formula; symmetry; case; method; remark; result
alpha-Al₂O₃; R3̄c; (Mg_Al–Y_Al) defect complex, in its lowest form at each charge; DD-r2SCAN; not checked against measurements; "lowest principal elastic dipole moment at charge -1 and EF = Ev (positive sign: defect expands the lattice) 19.1 eV; P2 (principal elastic dipole components ordered P1 ≤ P2 ≤ P3, positive = expansive), q = -1, EF = E_VBM 36.0 eV; largest eigenvalue of the defect force-dipole tensor at charge -1, with the Fermi level at the valence band edge (positive when the defect expands the lattice) 39.2 eV"
monoclinic HfO₂; -; (Mg_Hf–Ta_Hf) defect complex, in its lowest form at each charge; DD-r2SCAN; "the pair may not be bound; the supercell may bias an open shell's anisotropy; not checked against measurements"; "lowest principal elastic dipole moment at charge -3 and EF = Ev (positive sign: defect expands the lattice) -1.9 eV; P2 (principal elastic dipole components ordered P1 ≤ P2 ≤ P3, positive = expansive), q = -3, EF = E_VBM 3.9 eV; largest eigenvalue of the defect force-dipole tensor at charge -3, with the Fermi level at the valence band edge (positive when the defect expands the lattice) 14.9 eV"
monoclinic Ga₂O₃; -; (Zr_Ga–V_Ga) defect complex, in its lowest form at each charge; DD-r2SCAN; not checked against measurements; "lowest principal elastic dipole moment at charge -2 and EF = Ev (positive sign: defect expands the lattice) 4.3 eV; P2 (principal elastic dipole components ordered P1 ≤ P2 ≤ P3, positive = expansive), q = -2, EF = E_VBM 8.8 eV; largest eigenvalue of the defect force-dipole tensor at charge -2, with the Fermi level at the valence band edge (positive when the defect expands the lattice) 20.3 eV"
cubic Y2O3; Ia-3; Mg on Y's site next to a vacancy of Y, in the lowest form on its migration path; HSE06; "the pair may not be bound; a rival form or path lies close; not checked against measurements"; "lowest principal elastic dipole moment at charge -4 and EF = Ev (positive sign: defect expands the lattice) 6.3 eV; P2 (principal elastic dipole components ordered P1 ≤ P2 ≤ P3, positive = expansive), q = -4, EF = E_VBM 7.9 eV; largest eigenvalue of the defect force-dipole tensor at charge -4, with the Fermi level at the valence band edge (positive when the defect expands the lattice) 16.5 eV"